First-principles data

Formula, Space group, experiment, Theory, Result
MnO7V2, No. 14, -, r2SCAN+U, V/N 14.6 Å3/atom
Fe2Si2Th, No. 139, -, r²SCAN, net magnetic moment μ 0.00 μ_B/atom
ZnTe, F-43m, "band gap = 2.26 eV (bulk), density = 5.636 g/cm³ (zincblende)", r2SCANh, calculated minimum direct band gap 2.34 eV; density ρ 5.61 g/cm^3; signed distance to the hull of all other phases (positive above) -428 meV per atom
CdRuBr6, P312, -, r2SCAN+rVV10, density ρ 4.95 g/cm^3; cohesive energy of the solid 2.71 eV/atom